Computed values

r2SCAN predicts that CsRbTlInO4 (space group P2/m, monoclinic) has a frequency of the highest optical mode at Γ in the computed cell of 471.4 cm⁻¹ and a ΔH_mix relative to Rb2TlInO4 (P2/m) and Cs2TlInO4 (P2/m) of 0.210 meV per atom.
HSE06+BSE predicts that AgScMnCl6 (space group P312) has a ground-state direct-exciton binding energy of 0.971 eV, a lowest dipole-allowed exciton energy of 3.247 eV and a refractive index at λ = 589 nm from the Bethe–Salpeter equation of 1.961.
PBEsol gives A15 Ta3Au (space group Pm-3n, cubic) (-0.5% biaxial strain in the (001) plane) a lowest zone-centre optic mode frequency (negative when imaginary) of 73.83 cm⁻¹.
r²SCAN+D3(BJ)-ATM predicts that SrGa4O7 (space group C2/c, monoclinic) (+1.5% uniaxial strain along [010]) has a calculated electronic band gap of 3.18 eV.
HSE06 predicts that YHfZn4 (space group P4/mmm, tetragonal) (on the lattice of YHfCu4) has a calculated electronic band gap of 0.00 eV.
HSE06+D3 gives YFI2 (space group P6_3/mmc, hexagonal) (+1.5% biaxial strain in the (11-20) plane) a lattice parameter a of 4.113 angstrom, a lattice constant c of 16.19 angstrom, a crystallographic density D_x of 5.121 g/cm³, a ⟨d_NN⟩ of 2.761 angstrom, a minimum distance from F to its nearest neighbors of 2.343 angstrom and a longest F–neighbour distance in the first coordination sphere of 2.400 angstrom.
PBEsol gives Al2SSe2 (space group Cc, monoclinic) a G_Hill of 21.76 GPa, an E_VRH of 53.00 GPa, a Voigt-Reuss-Hill Poisson ratio ν_VRH of 0.218, a polycrystalline longitudinal sound velocity of 4.193 km/s and a transverse wave speed c_T in a polycrystalline solid of 2.518 km/s.
MS1 gives GaAl2BN4 (space group I-4, tetragonal) (at 2 GPa) an average volume per atom of 9.3 Å³ per atom.
revTPSS gives A15 Cr3Si (-2.4% biaxial strain in the (001) plane) a DOS within ~0.2 eV of E_F of 0.633 states/eV per atom, a ΔE vs. the undeformed cell of 25.67 meV per atom and a mean biaxial stress (tension positive) of -16.10 GPa.
r2SCAN gives PtCu3 (space group Pm-3m) (+2% uniaxial strain along [110]) an average volume per atom of 12.6 Å³ per atom.
rSCAN predicts that LiYTe2 (space group R-3m, rhombohedral) (remark: doubtful: it includes the strain energy of another functional's geometry) has an E_form of -1.54 eV atom⁻¹.
r²SCAN+SOC predicts that β-Bi2Ti4O11 (-1% uniaxial strain along [010]) has a calculated electronic band gap of 2.57 eV. Measurements on unstrained Bi2Ti4O11 (monoclinic, C2/c) find an optical gap of 3.24 eV (powder, UV-Vis diffuse reflectance).
r2SCAN gives TlCu2InCl6 (space group R-3, rhombohedral) (at 2 GPa) an average volume per atom of 24.9 Å³ per atom.
GW (G0W0 from r²SCAN) gives Na2LaBiTeS3 (space group Pm, monoclinic) (+1% uniaxial strain along [001], other dimensions held) a calculated E_g^dir of 2.958 eV.
rVV10+U gives LaYPd2 (space group Pm, monoclinic) a DOS within ~0.4 eV of E_F of 0.720 states/eV per atom.
r2SCAN predicts that BaZn2AlGe (space group Fmm2) has a DOS within ~0.4 eV of E_F of 0.304 states/eV per atom.
r²SCAN-L gives Mg3PtZn3Ge2 (space group P-62m, hexagonal) a calculated electronic band gap of 0.00 eV.
LDA predicts that AuInTeSe (space group P1) (remark: doubtful) has an effective mass of electrons of 0.44 m_e.
r2SCAN gives Cu2GeTe3 (space group Imm2, orthorhombic) (-2% biaxial strain in the (010) plane) a lowest zone-centre optic mode frequency (negative when imaginary) of 45.76 cm⁻¹.
PET-OMAD-S (machine-learned potential) gives VBiO5 (space group C2/c, monoclinic) a bulk elastic modulus of 38 GPa.
r²SCAN50 predicts that B5N2P2As (space group I-4m2) (-3% uniaxial strain along [001]) has a calculated electronic band gap of 3.37 eV.
r2SCAN predicts that NaMgAt3 (space group P6_3/mmc, hexagonal) (at 3 GPa) has an average volume per atom of 36.6 Å³ per atom.
PET-MAD-S 1.6 (machine-learned potential) predicts that FrCs2I3Cl6 (space group C2/m, monoclinic) has an E_form of -1.40 eV atom⁻¹.
r²SCAN+D3(BJ)-ATM predicts that NaAgGa2S2Te2 (space group C2, monoclinic) has an E_form of -0.70 eV atom⁻¹.